Computed values

DFT-r2SCAN run on O vacancy–N complex near the amorphous Al₂O₃/bixbyite In₂O₃(001) interface, in the bixbyite In₂O₃ region, d = 4.7 Å from interface 1 (remark: one site in one model; shallow levels aren't counted) finished: most stable charge state for E_F at the bixbyite In₂O₃ VBM = 2 e, lowest-energy charge state when the Fermi level lies at the conduction band edge of bixbyite In₂O₃ = -1 e